Simulation summary

We ran PET-OMAD-S (machine-learned potential) on Ge (at 2 GPa) and found that its direction-averaged lattice contribution to the thermal conductivity at 300 K is 44.97 W/(m K) and its average κL at 300 K (isotopically pure) is 50.22 W/(m K). Measurements on Ge (diamond, Fd-3m) at ambient pressure find a thermal conductivity of 58.6 W/(m K). We ran PET-OMAD-S+D3(BJ) (machine-learned potential) on rocksalt GaN (Fm-3m) and found that its direction-averaged lattice contribution to the thermal conductivity at 300 K is 14.43 W/(m K) and its average κL at 300 K (isotopically pure) is 14.54 W/(m K). Experiment gives GaN (wurtzite, P63mc) a thermal conductivity of 2.3 W/(cm K).